DFT results

When copper bound at the aluminum site in silica of chabazite topology with 1 Ge is calculated with PBE-D4, the Eb(CO) is 157 kJ/mol, the Eb(N2) is 77.4 kJ/mol, the Eb(CO2) is 40.5 kJ/mol and the pore-limiting diameter (PLD) is 3.4 Å.